With MS2, we obtain for the (11-20) surface of LiBaP (space group P6<sub>3</sub>/mmc) (11.2 Å thick film) a theoretical lowest direct band-gap energy E<sub>dir</sub> of 0.985 eV. Calculations on the point defect Re<sub>Mg</sub> in Mg<sub>2</sub>C<sub>3</sub> (space group Pnnm) (dopant: Re, 6.25%) with HISS yield a theoretical largest energy gap near the Fermi level of 1.183 eV, a theoretical energy separation between the highest filled and lowest empty states of 1.183 eV, a net magnetic moment of the simulation cell (spin only) of 1 μB and a largest single-site spin moment (m<sub>max</sub>) of 0.452 μB. With GGA-PBEsol, we obtain for Sr<sub>2</sub>CaCr<sub>3</sub>Ni<sub>3</sub>P<sub>6</sub> (space group F222) an atomic volume of 16.3 Å3/atom. With SevenNet-l3i5 (machine-learned potential), we obtain for MgCd<sub>2</sub>Cu (space group Fmmm) an atomic volume of 18.4 Å3/atom. Calculations on Sr<sub>3</sub>Ti<sub>2</sub>O<sub>6</sub> (space group I4/mmm) with HISS yield a density of states N(E) averaged over approximately E<sub>F</sub> ± 0.4 eV of 0.130 states/eV per atom. With GGA-PBEsol, we obtain for the point defect V<sub>Mg</sub><sup>×</sup> in wurtzite MgSe (36-atom supercell) a net magnetic moment of the simulation cell (spin only) of 2 μB and a largest single-site spin moment (m<sub>max</sub>) of 0.248 μB. With GLLB-SC, we obtain for the (11-20) surface of ScBN2 (space group P3m1) (6.1 Å film) a theoretical lowest direct band-gap energy E<sub>dir</sub> of 3.633 eV. With PET-MAD-S 1.6 (machine-learned potential), we obtain for P substituting for Se in RbPt2Se3 (space group R-3m) (1 in 12) an energy of substitution of 0.62 eV. With HSE, we obtain for the (110) surface of Sr<sub>2</sub>MgAg (space group P4/mmm) (8.3 Å thick film) a theoretical bandgap energy of 0.00 eV. Calculations on the point defect Cd<sub>Zn</sub> (site 1 of 2) in Zn (space group R-3m) (dopant: Cd, 8.33%) with HSE (remark: doubtful: the result may owe much to the strain of another method's geometry) yield a density of states N(E) averaged over approximately E<sub>F</sub> ± 0.4 eV of 0.184 states/eV per atom. Calculations on a neutral Ti-on-Cu antisite in Ti3Cu (space group Pm-3n) (32-atom cell, Ti-rich) with MACE-MPA-0 (machine-learned potential) yield an E<sub>f</sub> of 0.57 eV. With HSE, we obtain for La<sub>3</sub>Pd<sub>4</sub>Zn<sub>4</sub> (space group C2/m) a density of states N(E) averaged over approximately E<sub>F</sub> ± 0.4 eV of 0.449 states/eV per atom.